DFT results

Calculations on Bi6YNa [P4/mmm, #123] (-3% equibiaxial strain in (001)) with PBEsol (remark: doubtful) yield a strain energy of 8.843 meV per atom.
Calculations on PdPtFe2 [Pmm2, #25] (spin-paired calculation) with PBE (remark: doubtful: it includes the strain energy of another functional's geometry) yield an E − E_FM (reference started ferromagnetic) of 660.8 meV per Fe atom.
Calculations on CaGeH4 [P-6m2] with LDA yield a mean atomic volume of 8.9 A^3/atom.
Calculations on Al3Ga3AsP5 [P1, #1] (external pressure of 2 GPa) with HSE06@PBE yield a computed E_g (direct) of 2.281 eV.
With r²SCAN, we obtain for AgSbCrO4 [Imma, #74] a net magnetic moment μ of 0.00 μB per atom.
Calculations on Ti5CN4 [R-3m, #166] (-3% equibiaxial strain in (11-20)) with PBEsol yield a relative change in the (11-20) interplanar spacing of 1.995 %.
With PBEsol, we obtain for MoW3O12 [Pmm2, #25] (+3% uniaxial strain parallel to [001]) (remark: doubtful) an average electron effective mass of 0.24 m_0.
With PBEsol, we obtain for TiNiGe [Pnma] (+1.2% biaxial strain in the (010) plane) a mean atomic volume of 13.7 A^3/atom.